At the hybrid DFT (HSE06) level, Li4FeNbO6 (C2) shows a computed electronic band gap of 3.8 eV.